RPBE predicts that Au3Ag/Au(111) at 180 °C and 100 Pa has a minimum site-exchange energy with the second layer of -0.10 eV, an energy barrier for O + H of 0.76 eV and an E_a(OH + H) of 0.33 eV.
Our DFT code (PBE) predicts that Cu(111) at −1% strain, 150 °C, 10000 Pa has a minimum site-exchange energy with the second layer of 0.00 eV, an energy barrier for O + H of 1.10 eV and a log10 t_clean (t_clean in seconds) of -0.14.
RPBE predicts that Pt(111)-supported Pt3Sn with an intermediate ruthenium layer (strain +1%, temperature 150 °C) has a minimum site-exchange energy with the second layer of 0.75 eV and an E_ads(CO) of -0.909 eV.
VASP (RPBE) gives Os(0001) (T = 50 °C, p = 1000 Pa) a minimum site-exchange energy with the second layer of 0.00 eV, an energy barrier for O + H of 1.48 eV, an E_a(OH + H) of 0.95 eV and a log10 t_clean (t_clean in seconds) of 8.99.
RPBE gives Pd/Ir/Ru(0001) at −1.5% strain, 25 °C, 10 Pa a minimum site-exchange energy with the second layer of 1.00 eV and an E_a(OH + H) of 0.55 eV.
VASP (RPBE) gives Pt/Ru(0001), 25 °C, 100 Pa a minimum site-exchange energy with the second layer of 0.61 eV, an E_a(OH + H) of 0.60 eV and a log10 t_clean (t_clean in seconds) of 3.89.
Our DFT code (PBE) gives the Pt/Rh(111) surface (T = 250 °C, p = 100 Pa) a minimum site-exchange energy with the second layer of 0.29 eV, an energy barrier for O + H of 0.77 eV, an E_a(OH + H) of 0.20 eV and a log10 t_clean (t_clean in seconds) of -4.04.
Our DFT code (PBE) gives Pt3Au/Ru(0001) (ε = +1.5%, T = 120 °C) a minimum site-exchange energy with the second layer of 1.00 eV, a T_desorption of 374 K and an adsorbed CO coverage of 0.26 ML.
VASP (RPBE) predicts that Ru3Pt/Ir(111), 100 °C, 1000 Pa has a minimum site-exchange energy with the second layer of -0.39 eV, an energy barrier for O + H of 1.46 eV, an E_a(OH + H) of 1.13 eV and a log10 t_clean (t_clean in seconds) of 5.13.
VASP (RPBE) predicts that Ni3Pd/Ni(111) at +2% strain, 170 °C has a minimum site-exchange energy with the second layer of 0.56 eV, an E_ads(CO) of -1.38 eV, a C-O stretch freq. (CO, top site) of 2037 1/cm and an adsorbed CO coverage of 0.49 ML.
VASP (RPBE) gives Os3Au/Os(0001) at 275 °C and 1000 Pa a minimum site-exchange energy with the second layer of 2.19 eV, an energy barrier for O + H of 1.48 eV, an E_a(OH + H) of 1.12 eV and a log10 t_clean (t_clean in seconds) of 0.90.
VASP (RPBE) gives the Pt3Au/Ir/Pd(111) surface a minimum site-exchange energy with the second layer of 0.48 eV, an overpotential for oxygen electroreduction of 0.639 V, an overpotential for the hydrogen evolution reaction of 0.13 V and an electrode potential for dissolution of 1.38 V.